When rubidium uranium fluoride (RbUF6) [#148] is calculated with HSE06 (remark: doubtful; without LO-TO splitting), the top optical phonon is 615 cm-1. When the Hf-Zr-Co compound HfZrCo4 [#164] is calculated with MACE-MPA-0 (machine-learned potential) (remark: without LO-TO splitting), the top optical phonon is 273 cm-1. We ran EAM (force field) on the Pd-Au compound Pd5Au [#123] (remark: without LO-TO splitting) and found that its top optical phonon is 204 cm-1. We ran PET-OMat-S (machine-learned potential) on Pt2AuTe6 [P-31m] (remark: without LO-TO splitting) and found that its top optical phonon is 159 cm-1.